Simulation summary

HSE gives AgPd<sub>2</sub>F<sub>5</sub> (C2/m, no. 12) a calculated band-gap energy of 2.36 eV.

HSE gives C20H44N4NiO4P2S4 (P-1) a calculated band-gap energy of 3.85 eV.